Simulation summary

- Sc5Rh4Si10 (P4/mbm): DFT-PBEsol plasma frequency ωp 3.0 eV, RMS Fermi speed 0.36 ×10⁶ m/s, ω_log 14 meV, root-mean-square phonon energy ħω_2 weighted by electron–phonon coupling 19 meV, electron-phonon coupling constant λ times mean square phonon energy 290 meV², phonon energy ħω where cumulative λ(ω) reaches λ/2 15 meV
- Ca2Pd3Ge (R-3m): DFT-r2SCAN ħω_p,a 3.5 eV, c-axis plasma frequency 5.3 eV
- Ba2Bi (I4/mmm, tetragonal): DFT-r2SCAN ħω_p,a 2.2 eV, c-axis plasma frequency 0.49 eV
- ZrTi2Ga4 (I4/mmm): DFT-r2SCAN ħω_p,a 3.3 eV, c-axis plasma frequency 5.0 eV
- WAl5 (P6322, hexagonal): PBEsol+SOC plasma frequency ωp 3.9 eV, RMS Fermi speed 0.73 ×10⁶ m/s, total density of states at EF (spin up + spin down) 0.16 per eV per atom, λe-ph 0.16, transport EPC parameter 0.16, phonon energy ħω where cumulative λtr(ω) reaches λtr/2 26 meV
- Y2AsS (R-3m, rhombohedral): DFT-r2SCAN plasma frequency ωp 5.0 eV, RMS Fermi speed 0.85 ×10⁶ m/s, ω_log 19 meV, root-mean-square phonon energy ħω_2 weighted by electron–phonon coupling 21 meV, electron-phonon coupling constant λ times mean square phonon energy 140 meV², phonon energy ħω where cumulative λ(ω) reaches λ/2 18 meV
- D03 Ta3W: DFT-r2SCAN plasma frequency ωp 8.4 eV, RMS Fermi speed 0.69 ×10⁶ m/s, total density of states at EF (spin up + spin down) 0.97 per eV per atom, λe-ph 0.65, transport EPC parameter 0.63, phonon energy ħω where cumulative λtr(ω) reaches λtr/2 16 meV
- ScNiGa2 (Cmcm, orthorhombic): DFT-r2SCAN plasma frequency ωp 4.1 eV, RMS Fermi speed 0.51 ×10⁶ m/s, total density of states at EF (spin up + spin down) 0.38 per eV per atom, λe-ph 0.28, transport EPC parameter 0.30, phonon energy ħω where cumulative λtr(ω) reaches λtr/2 18 meV
- ReB2-type OsB2: PBEsol+SOC plasma frequency ωp 3.5 eV, RMS Fermi speed 0.38 ×10⁶ m/s, ω_log 22 meV, root-mean-square phonon energy ħω_2 weighted by electron–phonon coupling 37 meV, electron-phonon coupling constant λ times mean square phonon energy 710 meV², phonon energy ħω where cumulative λ(ω) reaches λ/2 17 meV
- CrB-type HfPt: DFT-r2SCAN plasma frequency ωp 4.1 eV, RMS Fermi speed 0.55 ×10⁶ m/s, ω_log 9.3 meV, root-mean-square phonon energy ħω_2 weighted by electron–phonon coupling 12 meV, electron-phonon coupling constant λ times mean square phonon energy 43 meV², phonon energy ħω where cumulative λ(ω) reaches λ/2 12 meV
- hexagonal Laves phase MgIr2: PBEsol+SOC plasma frequency ωp 3.6 eV, RMS Fermi speed 0.33 ×10⁶ m/s, total density of states at EF (spin up + spin down) 0.71 per eV per atom, λe-ph 0.53, transport EPC parameter 0.55, phonon energy ħω where cumulative λtr(ω) reaches λtr/2 13 meV
- ScAl3 (R-3m, rhombohedral): DFT-r2SCAN plasma frequency ωp 4.2 eV, RMS Fermi speed 0.64 ×10⁶ m/s, ω_log 26 meV, root-mean-square phonon energy ħω_2 weighted by electron–phonon coupling 30 meV, electron-phonon coupling constant λ times mean square phonon energy 200 meV², phonon energy ħω where cumulative λ(ω) reaches λ/2 30 meV
- NdNiSn (Pnma): DFT-r2SCAN ħω_p,a 2.5 eV, plasma frequency along the b axis 3.4 eV, c-axis plasma frequency 2.5 eV
- NiAs-type NiBi: DFT-r2SCAN plasma frequency ωp 6.4 eV, RMS Fermi speed 0.68 ×10⁶ m/s, ω_log 11 meV, root-mean-square phonon energy ħω_2 weighted by electron–phonon coupling 14 meV, electron-phonon coupling constant λ times mean square phonon energy 68 meV², phonon energy ħω where cumulative λ(ω) reaches λ/2 12 meV
- TmIrSn (P-62m, hexagonal): DFT-r2SCAN plasma frequency ωp 3.7 eV, RMS Fermi speed 0.42 ×10⁶ m/s, total density of states at EF (spin up + spin down) 0.61 per eV per atom, λe-ph 0.61, transport EPC parameter 0.73, phonon energy ħω where cumulative λtr(ω) reaches λtr/2 9.5 meV
- Sc2RhCuGa4 (Amm2, orthorhombic): DFT-r2SCAN ħω_p,a 3.1 eV, plasma frequency along the b axis 4.8 eV, c-axis plasma frequency 3.5 eV